The reaction Ge-Se + NH3 → Ge-NH2 + H-Se of one molecule with one Ge-Se bond in amorphous GeSe (at one 2.51 Å bond picked for a low product, with the attacked Ge bonded to 3 Se, and the leaving Se to 2 Ge at an angle of 101° to the bond) was studied in r²SCAN+rVV10 (remark: a learned potential made the glass; the attacked bond doesn't fully break), where its change in zero-point energy from the isolated gas molecule and empty glass to the transition state equals -0.07 eV. The etch step Cl(g) → Cl (on its neighbour Si), with the surface's C-Si (the named bond) parted (the first reaction of Cl• near the C-Si dimer bond of (*Si)2(*SiCl)CCl; C in place of the reacting Si atom) on silicon (100)-(2×1) with a single chlorine on each dimer atom (lateral cell area of 1.18 nm²) was studied in r²SCAN+rVV10 (remark: the etchant has already bound at the start; the saddle may be that of another motion; without the halogen atom's spin-orbit coupling), where its ZPVE correction to the saddle-point energy relative to isolated reactants equals 0.01 eV. Within r²SCAN+rVV10, the reaction As-Se + H2 → As-H + H-Se of one molecule with one As-Se bond in glassy As<sub>2</sub>Se<sub>3</sub> (at one 2.46 Å bond picked as typical, with the attacked As bonded to 3 Se, and the leaving Se to 1 Se and 1 As at an angle of 108° to the bond) (remark: a learned potential made the glass; other bonds change too) is found to have a change in zero-point energy from the isolated gas molecule and empty glass to the transition state of 0.08 eV. Within r²SCAN+rVV10, the reaction Sn-O + CH3OH → Sn-OCH3 + H-O of one molecule with one Sn-O bond in glassy SnO<sub>2</sub> (one site selected for a low-lying product, d(Sn–O) = 2.09 Å, ∠Sn–O–Sn = 106° and 124° involving this bond, attacked Sn with 6 O neighbors, leaving O with 3 Sn) (remark: a learned potential made the glass; a higher saddle may lie on the way) is found to have a change in zero-point energy from the isolated gas molecule and empty glass to the transition state of 0.12 eV. The reaction P-O + CH3OH → P-OCH3 + H-O of one molecule with one P-O bond in Si<sub>28</sub>B<sub>6</sub>P<sub>4</sub>O<sub>75</sub> model of BPSG with three B and two P for every 14 Si (at one 1.56 Å bond between the attacked P (bonded to 4 O) and the leaving O (bonded to 1 P and 1 Si, bond angle 147°), selected for its low transition state) was studied in r²SCAN+rVV10 (remark: the glass is a bond-switching model; the highest of 2 saddles; the H passes by way of another atom; a higher saddle may lie on the way), where its change in zero-point energy from the isolated gas molecule and empty glass to the transition state equals -0.05 eV.